Computed values

Task: estimate the r2SCAN+rVV10 result for an S atom (bonded to H and C, and to Si of the surface) of intact adsorbed EtSH on 4H-SiC (11-20), clean (adsorbed at an areal density of 0.93/nm²) (remark: at best metastable, as a reacted form is lower).
Answer: interatomic distance between bonded S and H atoms 1.35 Å, interatomic distance between bonded S and C atoms 1.84 Å, d(S–Si_surf) 2.34 Å and z − z(top heavy atom of the adsorbate-free surface) 1.8 Å

Task: estimate the r2SCAN+rVV10 result for an S atom (in a molecule with no bond to the surface; bonded to H and C; accepting an H bond from O, donating an H bond to O) of intact adsorbed HexSH on hydroxylated α-Al2O3(0001) surface with 15.3 bridging OH groups per nm² (adsorbed at an areal density of 0.73/nm²).
Answer: interatomic distance between bonded S and H atoms 1.35 Å, interatomic distance between bonded S and C atoms 1.83 Å, H-to-acceptor distance in the hydrogen bond received from oxygen 2.46 Å, H-to-acceptor separation in the H bond donated to oxygen 2.10 Å and z − z(top heavy atom of the adsorbate-free surface) 3.0 Å

Task: estimate the r2SCAN+rVV10 result for an S atom (bonded to H and C, and to Ga of the surface) of intact adsorbed EtSH on clean In0.5Ga0.5As(110) (adsorbed at an areal density of 0.69/nm²) (remark: the alloy is an ordered stand-in).
Answer: interatomic distance between bonded S and H atoms 1.37 Å, interatomic distance between bonded S and C atoms 1.83 Å, d(S–Ga_surf) 2.50 Å and z − z(top heavy atom of the adsorbate-free surface) 1.6 Å